DFT results

HISS gives a (110)-oriented surface of NiCu3 [P4/mmm] (slab thickness = 7.1 Å) (remark: doubtful: it includes the strain energy of another functional's geometry) a γ_surf of 1.61 J/m². r2SCAN meta-GGA gives a (010)-oriented surface of SrRhBi [P21/m] (slab thickness = 11.3 Å) a γ_surf of 0.90 J/m².